Computed values

Ga<sub>2</sub>In<sub>2</sub>S<sub>2</sub>SeTe (P3)
functional: HSE06 hybrid DFT
remark: doubtful: it includes the strain energy of another functional's geometry
energy relative to the P31m ordering: 0.168 meV atom⁻¹

CNTa<sub>4</sub> (P312)
functional: DFT (PBE)
remark: doubtful: it includes the strain energy of another functional's geometry
energy relative to the P31m ordering: -15.44 meV atom⁻¹

Ge<sub>2</sub>SiSn (P3m1), P3m1 order with 25% unlike pairs
functional: GFN1-xTB (tight binding)
energy relative to the P31m ordering: 29.26 meV atom⁻¹